Calculated properties

Ag2BrI [P42cm] / HSE06+D3(BJ) (remark: doubtful: it relaxed to a cell whose proportions differ from the given one's by over 8%; without LO-TO splitting) / highest zone-center phonon frequency: 251 cm-1
Cd3Sc3P3SeS2 [Cm] / HSE06 / mean distance from the P site to its 4 nearest neighbours: 2.545 Å
Ga3GeCN3 [Pm] / HSE06+BSE / refractive index at 589 nm with excitons: 2.614
LiLaSe2 [P-3m1] / PET-OMAD-S (machine-learned potential) / shear modulus (Hill average): 10.11 GPa / Young's modulus (Hill average): 27.23 GPa / elastic constant C11: 57.24 GPa / elastic constant C12: 29.12 GPa / elastic constant C13: 9.14 GPa / elastic constant C33: 58.53 GPa